{"compound": "InS", "space_group": "R3m", "system": "sheet, 2 layers", "method": "PBE+D3(BJ)", "calculated band gap E_g [eV]": 1.36, "experimental value": "bulk InS (β, orthorhombic, Pnnm): band gap 2.07 eV (indirect)"}
{"compound": "PtSSe", "system": "two-dimensional structure", "method": "HSE06", "calculated band gap E_g [eV]": 2.28}
{"compound": "monoclinic InSc2N3", "space_group": "C2/m, monoclinic", "method": "HSEsol", "calculated band gap E_g [eV]": 2.61}
{"compound": "hexagonal SnPt", "method": "revPBE", "calculated band gap E_g [eV]": 0.00, "experimental value": "band gap 0 eV (B8_1, a metal, no gap)"}